At the optB86b-vdW level, a neutral vacancy on the O sublattice (site 2 of 2) in ScAl3O6 (space group R3, no. 146) (calculated in a cell of 40 atoms) shows a theoretical widest gap near the Fermi level of 2.536 eV and a theoretical gap between filled and empty levels of 1.970 eV.
According to r2SCAN, a C-for-N substitution (site 6 of 8) in Zn4Si3GeN8 (space group P1, no. 1) (on 1 of 16 sublattice sites) has a theoretical widest gap near the Fermi level of 2.170 eV and a theoretical gap between filled and empty levels of 1.015 eV.
At the PBE+D3(BJ) level, ordered AgCl0.25I0.75 (space group P3m1, no. 156) shows a theoretical widest gap near the Fermi level of 1.101 eV and a theoretical gap between filled and empty levels of 1.101 eV.
At the PBE level, a sheet of CrSiTe3 shows a theoretical widest gap near the Fermi level of 0.538 eV and a theoretical gap between filled and empty levels of 0.538 eV.